[r2SCAN meta-GGA] SrMnO2 [No. 29]: site magnetic moment (max.) = 3.78 μB, magnetization = 0.00 T, FM stabilisation energy against the most favourable competing order = -140.3 meV per magnetic atom